r2SCAN-L predicts that a Pt atom occupying a Ti lattice site (PtTi) (3-fold site) in Ti3C2Si [P6_3/mmc] (1/24 substitution) has an average DOS within approximately ±0.4 eV of the Fermi level of 0.348 states/eV per atom.
DD-RSH-CAM predicts that a neutral vacancy on the Ta sublattice (VTa) in K3Ta2NbO9 [Cmmm] (simulation box of 30 atoms) has a theoretical energy separation between the highest filled and lowest empty states of 1.584 eV, a net spin magnetization integrated over the cell of 5 μB and a maximum spin magnetic moment on a single atom of 1.264 μB.